compound & symmetry & method & B$_{0}$ [GPa] \\
\hline
Ni$_{31}$Ga & I4/mmm & r²SCAN & 215 \\
AgGaV2O7 & P-1 & r2SCAN+U & 98 \\
SrY$_{15}$Pt$_{16}$P$_{16}$ & Fmm2 & r²SCAN & 134 \\
Bi$_{3}$SbSe$_{3}$ & P2$_{1}$/m & r2SCAN+rVV10 & 26 \\
SrInN & P4/nmm & r²SCAN & 64 \\
LaNi & Cmcm & r²SCAN & 54 \\
Pb$_{2}$Zr$_{3}$S$_{8}$ & C2/m & r²SCAN & 55 \\
ScCoAl & Cmcm & r²SCAN & 112 \\